{"formula": "C3Ge3PbSi5", "sg": "No. 156", "case": "at the lattice parameters of SnSi5C3Ge3", "xc": "LDA", "remark": "doubtful", "density of states within about 0.4 eV of the Fermi level [states/eV per atom]": 0.220}
{"formula": "TaMoO5", "sg": "P4/nmm", "xc": "LDA", "density of states within about 0.4 eV of the Fermi level [states/eV per atom]": 0.354}
{"formula": "Ni2Rh4TaW", "sg": "No. 1", "xc": "GAM", "density of states within about 0.4 eV of the Fermi level [states/eV per atom]": 0.693}
{"formula": "Al3CuLiNiY3", "sg": "No. 190", "xc": "HSE", "density of states within about 0.4 eV of the Fermi level [states/eV per atom]": 0.548}
{"formula": "Ag2CoCu6Ni6", "sg": "No. 42", "case": "external pressure of 4 GPa", "xc": "r²SCAN", "density of states within about 0.4 eV of the Fermi level [states/eV per atom]": 0.699, "spin polarisation near the Fermi level [%]": -57.14, "largest spin moment on one atom [μB]": 1.924}
{"formula": "As2Bi2Hf3Ti", "sg": "No. 187", "xc": "WC", "density of states within about 0.4 eV of the Fermi level [states/eV per atom]": 0.377}
{"formula": "Mn2Ni2PdCu", "sg": "I4mm", "xc": "v2-sregTM", "density of states within about 0.4 eV of the Fermi level [states/eV per atom]": 0.481, "spin polarisation near the Fermi level [%]": -20.53, "largest spin moment on one atom [μB]": 3.754}
{"formula": "MoRhTi2", "sg": "No. 221", "xc": "r²SCAN", "density of states within about 0.4 eV of the Fermi level [states/eV per atom]": 0.724, "energy relative to the Fm-3m order [meV/atom]": -1.065}
{"formula": "Au2Hg2Y2Zn", "sg": "No. 2", "case": "P-1-ordered, unlike-pair fraction 75%", "xc": "BEEF-vdW", "remark": "doubtful: a label or description may not fit the structure that was computed", "density of states within about 0.4 eV of the Fermi level [states/eV per atom]": 0.526}
{"formula": "Ge7Pb3Sn6", "sg": "No. 6", "xc": "vdW-DF-C09", "density of states within about 0.4 eV of the Fermi level [states/eV per atom]": 0.199}
{"formula": "La2Zn17", "sg": "R-3m", "xc": "LDA (VWN)", "density of states within about 0.4 eV of the Fermi level [states/eV per atom]": 0.274}
{"formula": "V2Sn3S3Se7", "sg": "P3m1", "xc": "vdW-DF-C09", "density of states within about 0.4 eV of the Fermi level [states/eV per atom]": 0.479, "spin polarisation near the Fermi level [%]": 66.39, "largest spin moment on one atom [μB]": 1.377}
{"formula": "WSiO4", "sg": "Pmm2", "case": "Pmm2 order with 40% unlike pairs", "xc": "GGA-PBEsol", "density of states within about 0.4 eV of the Fermi level [states/eV per atom]": 0.236, "energy relative to the I41md order [meV/atom]": -42.35}
{"formula": "Al3CN2Ti9", "sg": "No. 164", "xc": "optPBE-vdW", "density of states within about 0.4 eV of the Fermi level [states/eV per atom]": 0.937}
{"formula": "CuGa2Rh4Zn", "sg": "No. 123", "case": "P4/mmm-ordered, unlike-pair fraction 67%", "xc": "GGA-PBEsol", "density of states within about 0.4 eV of the Fermi level [states/eV per atom]": 0.711, "energy relative to the P4/mmm order with 100% unlike pairs [meV/atom]": 19.44}
{"formula": "Sc8AsP3S4", "sg": "R-3m", "xc": "r²SCAN+SOC", "density of states within about 0.4 eV of the Fermi level [states/eV per atom]": 0.367}